Simulation summary

We ran r2SCAN on Cl bound to the Mo vacancy in Mo3Al in No. 223 (Cl adjacent to 3 Al and 6 Mo, including the cost of creating the Mo vacancy, relative to gas-phase Cl2 and pure molybdenum) (remark: not checked against measurements) and found that its solution energy without ZPE correction is 3.89 eV and its dissolution energy including zero-point vibrational energy is 3.91 eV.

We ran r2SCAN on r2SCAN+rVV10 geometries on one Ar atom in a-SiOCN containing 11 at.% H (Si40O40N18C10H14 cell) (lowest-energy site in one cell, centered 2.91 Å from the nearest atom of the pristine glass, shortest contact Ar–H 2.90 Å) (remark: not checked against measurements; the glass is a bond-switching model) and found that its E(host + dissolved gas) − E(host) − E(free gas) is -0.09 eV.

When interstitial O in TaN in P-62m (most stable site, O next to 4 Ta and 6 N, O taken from O2 gas) is calculated with RPBE on rescaled r2SCAN geometries (remark: not checked against measurements), the solution energy without ZPE correction is -1.66 eV and the energy of solution corrected for zero-point vibrations using r2SCAN frequencies is -1.58 eV.

When an extra Al atom in amorphous Cu50Ta50 (relaxed from the largest voids, mean over sites) is calculated with RPBE on r2SCAN geometries (remark: not checked against measurements; a learned potential made the glass), the solution energy relative to bulk Al is -0.24 eV and the E_sol at the saddle point of the easiest hop, referenced to bulk Al is 0.77 eV.

When amorphous silicon oxycarbide with 9% C and without H, containing one interstitial Zn atom (net charge +2, Fermi energy at midgap, cell average over ground-state sites) is calculated with DD-PBE0 on r2SCAN geometries (remark: not checked against measurements; the glass is a bond-switching model), the E_sol vs. isolated Zn atom is 1.03 eV.

When a B interstitial defect (B_i) in rhodium aluminide in No. 221 (energetically preferred site, surrounded by 2 Rh and 4 Al, B chemical potential from rhombohedral α-B) is calculated with r2SCAN (remark: not checked against measurements), the solution energy without ZPE correction is 4.03 eV.

We ran PBE0-D3(BJ) on r2SCAN+rVV10 geometries on one CO2 molecule in reduced-density amorphous SiO2 (lowest-energy site in one cell, centered 3.18 Å from the nearest atom of the pristine glass, shortest O–O contact 2.97 Å) (remark: not checked against measurements; the glass is a bond-switching model) and found that its E(host + dissolved gas) − E(host) − E(free gas) is -0.45 eV.

We ran optB86b-vdW on r2SCAN geometries on Al replacing N (Al_N) in tungsten mononitride in No. 221 (remark: not checked against measurements) and found that its Al impurity formation energy, referenced to bulk Al and N2 is 1.34 eV.

We ran r2SCAN on Mn replacing Mo (Mn_Mo) in dimolybdenum nitride in No. 141 (rich limits from the elemental reference phases or the onset of spontaneous vacancy formation, neglecting secondary compound phases) (remark: not checked against measurements; the host's order may not be its lowest; the perfect host can distort, which makes this less sure; may not be converged with the cell's size) and found that its Mn impurity formation energy in the Mo-rich limit, referenced to bulk Mn is -0.93 eV and its Mn impurity formation energy in the N-rich limit, referenced to bulk Mn is -0.95 eV.

We ran DD-PBE0 on r2SCAN geometries on an interstitial Ni solute atom in hydrogen-containing amorphous silicon nitride (SiN:H, 20% H) (q = 0, average of the lowest-energy sites of the cells) (remark: not checked against measurements; the glass is a bond-switching model; the glass settled further in some cells) and found that its E_sol vs. isolated Ni atom is -2.14 eV.

We ran r2SCAN+rVV10 on rescaled r2SCAN geometries on a F interstitial defect (F_i) in titanium trialuminide in No. 139 (ground-state configuration, F adjacent to 2 Al and 1 Ti, F2 gas as the F reservoir) (remark: not checked against measurements) and found that its solution energy without ZPE correction is -1.50 eV and its energy of solution corrected for zero-point vibrations using r2SCAN frequencies is -1.47 eV.

When interstitial Ge in amorphous Ta4N5 (relaxed from the largest voids, site-averaged) is calculated with r2SCAN (remark: not checked against measurements; a learned potential made the glass; the glass settled further at some sites), the solution energy relative to bulk Ge is 1.11 eV.

When one H2O molecule in amorphous phase of La2O3 (lowest-energy site in one cell, centered 2.64 Å from the nearest atom of the pristine glass, shortest contact H–O 1.54 Å) is calculated with r2SCAN+rVV10 (remark: not checked against measurements; a learned potential made the glass; for the intact gas, which may also react with the glass; a structure isn't fully relaxed), the E(host + dissolved gas) − E(host) − E(free gas) is -1.50 eV and the zero-point energy correction to the solution energy is 0.07 eV.

When one N2 molecule in amorphous Si3N4 (at one cell's lowest site, centred 2.16 Å from the nearest atom of the undisturbed glass, closest contact N to N 2.33 Å) is calculated with PBE0-D3(BJ) on r2SCAN+rVV10 geometries (remark: not checked against measurements; a learned potential made the glass; for the intact gas, which may also react with the glass), the E(host + dissolved gas) − E(host) − E(free gas) is 2.30 eV.

When one Ar atom in amorphous hydrogenated carbon (a-C:H) containing 36 at.% hydrogen (C96H54 model) (lowest-energy site in one cell, centered 2.4 Å from the nearest atom of the pristine glass, shortest contact Ar–H 2.55 Å) is calculated with PBE0-D3(BJ) on r2SCAN+rVV10 geometries (remark: not checked against measurements; the glass is a bond-switching model), the E(host + dissolved gas) − E(host) − E(free gas) is 0.03 eV.

When interstitial Ru in amorphous Nb2O5 (net charge +2, Fermi energy at midgap, cell average over ground-state sites) is calculated with DD-PBE0 on r2SCAN geometries (remark: not checked against measurements; a learned potential made the glass; the glass settled further in some cells), the E_sol vs. isolated Ru atom is -6.15 eV.